Computed values

formula  space group  method  result
SbAs$_{7}$S$_{12}$  Pm, #6  PBE+D3(BJ)  mean distance from Sb to its 3 nearest neighbours 2.597 Å; mean distance from As to its 3 nearest neighbours 2.396 Å
Sb3AsO6  P21  PBE+D3(BJ)  mean distance from Sb to its 3 nearest neighbours 2.039 Å